First-principles data

formula, space group, case, functional, remark, isotropic hf interaction constant a of ⁶⁹Ga [MHz], anisotropic part (A∥ − a_iso)/2 of the ⁶⁹Ga hyperfine interaction [MHz]
hexagonal GaN, -, "point defect Nb_Ga, charge 0, spin 1, about C3v symmetry, nucleus: Ga with 4 N at 1.93 to 1.96 Å, 3.32 Å from the atom with the most spin, mean of 3 alike", HSE06 hybrid DFT, the isotropic part lacks core polarization, 35.3, 1.52
β-Ga2O3, -, "In_Ga–Mg_Ga center, charge +1, spin 1, on the Ga site with 6 O at a mean 2.00 Å and the Ga site with 6 O at a mean 2.00 Å, about C1 symmetry, nucleus: Ga with 4 O at 1.81 to 1.92 Å, 1.92 Å from the atom with the most spin", r²SCAN on HSE06 geometries, the isotropic part lacks core polarization; in a test radical the isotropic part was over 25% off the all-electron value, -40.2, 0.98
zinc-blende GaAs, F-43m, "Si on As's site next to a vacancy of As, charge -1, spin 1/2, about C1 symmetry, nucleus: Ga with 4 As at 2.45 to 2.46 Å, 4.13 Å from the atom with the most spin", HSE06 hybrid DFT, this charge is never the stable one; the isotropic part lacks core polarization, 148, 6.14